compound  system  theory  remark  C44 [GPa]  C55 [GPa]  C66 [GPa]
polar orthorhombic (Pca21) ZrO2 with Sb on 12.5% of the cation sites and compensating vacancies on 3.12% of the O sites  stress-free, one quasi-random Zr28Sb4O62 cell, single domain, axis 1 the long one and 3 along the polarization as counted from fluorite  DFT-PBEsol  not checked against measurements  71  46  90
Pca2₁ Hf0.5Zr0.5O2 with 3.12% Ca on cation sites, compensated by vacancies on 1.56% of O sites  biaxially strained (-2%) (001) film, one Zr16Hf15CaO63 special quasi-random supercell, monodomain state, direction 1 the long axis and direction 3 the polar axis, with P measured from fluorite  DFT (LDA)  not checked against measurements  88  95  136
polar orthorhombic (Pca21) ZrO2 with Er on 6.25% of the cation sites and compensating vacancies on 1.56% of the O sites  (111) film at -2% biaxial strain, one quasi-random Zr30Er2O63 cell, single domain, axis 1 the long one and 3 along the polarization as counted from fluorite  DFT-PBEsol  not checked against measurements  77  79  113
polar orthorhombic (Pca21) HfO2 with Y on 6.25% of the cation sites and compensating vacancies on 1.56% of the O sites  (001) film at -1% biaxial strain, one quasi-random Hf30Y2O63 cell, single domain, axis 1 the long one and 3 along the polarization as counted from fluorite  DFT-PBEsol  not checked against measurements  87  86  126
polar orthorhombic (Pca21) ZrO2 with Gd on 12.5% of the cation sites and Ta on 12.5% of the cation sites  stress-free, one quasi-random Zr24Gd4Ta4O64 cell, single domain, axis 1 the long one and 3 along the polarization as counted from fluorite  DFT-PBEsol  not checked against measurements  77  75  112
polar orthorhombic HfO2 with Ti substituting for 12.5% of the cations  at zero stress, single quasirandom Hf28Ti4O64 supercell without domain walls, tensor axes: 1 long axis, 3 along P (P = 0 in fluorite)  DFT-PBEsol  not checked against measurements  85  80  126
Pca2₁ ZrO2 with 3.12% Zn on cation sites, compensated by vacancies on 1.56% of O sites  at zero stress, single quasirandom Zr31ZnO63 supercell without domain walls, tensor axes: 1 long axis, 3 along P (P = 0 in fluorite)  DFT-r2SCAN  not checked against measurements  78  74  109
polar orthorhombic (Pca21) HfO2 with Ti on 6.25% of the cation sites  (001) film at 0% biaxial strain, one quasi-random Hf30Ti2O64 cell, single domain, axis 1 the long one and 3 along the polarization as counted from fluorite  DFT (LDA)  not checked against measurements  94  98  142
polar o-phase of ZrO2 (space group Pca2_1) doped with Nb at 12.5% of cation sites and charge-balanced by vacancies on 3.12% of cation sites  at zero stress, single quasirandom Zr27Nb4O64 supercell without domain walls, tensor axes: 1 long axis, 3 along P (P = 0 in fluorite)  DFT-r2SCAN  not checked against measurements  73  71  108
Pca2₁ HfO2 with 3.12% Sr on cation sites, compensated by vacancies on 1.56% of O sites  biaxially strained (0%) (001) film, one Hf31SrO63 special quasi-random supercell, monodomain state, direction 1 the long axis and direction 3 the polar axis, with P measured from fluorite  DFT (LDA)  not checked against measurements  93  93  129
polar orthorhombic (Pca21) Hf0.75Zr0.25O2 with Ga on 6.25% of the cation sites and compensating vacancies on 1.56% of the O sites  stress-free, one quasi-random Hf23Zr7Ga2O63 cell, single domain, axis 1 the long one and 3 along the polarization as counted from fluorite  DFT-PBEsol  not checked against measurements  74  68  106
polar orthorhombic (Pca21) ZrO2 with Ti on 12.5% of the cation sites  (001) film at -2% biaxial strain, one quasi-random Zr28Ti4O64 cell, single domain, axis 1 the long one and 3 along the polarization as counted from fluorite  DFT-r2SCAN  not checked against measurements  84  83  132
Pca2₁ Hf0.5Zr0.5O2  biaxially strained (-1%) (111) film, one Hf16Zr16O64 special quasi-random supercell, monodomain state, direction 1 the long axis and direction 3 the polar axis, with P measured from fluorite  DFT-PBEsol  not checked against measurements  88  94  133
Pca2₁ Hf0.5Zr0.5O2 with 6.25% Ca on cation sites, compensated by vacancies on 3.12% of O sites  at zero stress, single quasirandom Hf15Zr15Ca2O62 supercell without domain walls, tensor axes: 1 long axis, 3 along P (P = 0 in fluorite)  DFT (LDA)  not checked against measurements  82  79  110
polar Pca2₁ HfO2 with cation-site fractions of 3.12% Sc and 3.12% Nb  at zero stress, single quasirandom Hf30ScNbO64 supercell without domain walls, tensor axes: 1 long axis, 3 along P (P = 0 in fluorite)  DFT-r2SCAN  not checked against measurements  95  92  135
Pca2₁ Hf0.5Zr0.5O2 with 12.5% Gd on cation sites, compensated by vacancies on 3.12% of O sites  at zero stress, single quasirandom Hf14Zr14Gd4O62 supercell without domain walls, tensor axes: 1 long axis, 3 along P (P = 0 in fluorite)  DFT-PBEsol  not checked against measurements  69  57  93